Computed values

At the r²SCAN+rVV10 level, C34H20F4O2 in P-1 shows a shear modulus μ of 5.3 GPa, a Young's modulus (Y) of 14.0 GPa, a Poisson's ratio ν of 0.33, a ρ_calc of 1.54 g/cc, a B of 12.7 GPa and an A^U of 21.